| Crystal | Symmetry | Method | Result |
|---|---|---|---|
| As<sub>4</sub>FeOY<sub>4</sub> | No. 115 | r2SCAN+rVV10 | ρ<sub>calc</sub> 5.61 g/cm3; formation energy with respect to competing phases 137 meV atom⁻¹; cohesive energy E<sub>c</sub> 5.49 eV/atom; DOS at the Fermi level 0.22 per eV per atom |
| aragonite CCaO<sub>3</sub> | No. 62 | HSE | calculated direct band gap 6.80 eV |
| F<sub>6</sub>PtSTi | No. 122 | r2SCAN+U+rVV10 | atomic volume 14.5 Å³ per atom |
| SrZn3O4 | Pmn21 | r²SCAN | net magnetic moment μ 0.00 μB per atom |